Calculated properties

Ge•(Si₂Ge) dangling bond near the relaxed Si0.5Ge0.5(001)/SiO2 boundary, 0.5 Å into the Si0.5Ge0.5 from interface 2, total charge 0, reaction: Ge-H → H in one of that atom's back bonds
functional: HISS + transition-state theory with a kT/h prefactor
remark: one path at one site in one model; the same calculation in HSE06 missed its lab check
log10 of the zero-point-corrected forward rate per second (at 125 °C): -7.4
log10 of the zero-point-corrected forward rate per second (at 400 °C): 1.1

intact C-O bond near the SiO2/4H-SiC interface on the (1-100) face, 0.4 Å into the amorphous SiO2 from interface 1, total charge 0, reaction: C-O + HF → C-F + H-O
functional: r²SCAN+rVV10 + transition-state theory with a kT/h prefactor
remark: one path at one site in one model; may include a change elsewhere in the stack; not checked against measurements
log10 of the zero-point-corrected forward rate per second (at 125 °C): -10.6
log10 of the zero-point-corrected forward rate per second (at 400 °C): -0.8
log10 of the zero-point-corrected reverse rate per second (at 125 °C): 3.8
log10 of the zero-point-corrected reverse rate per second (at 400 °C): 7.7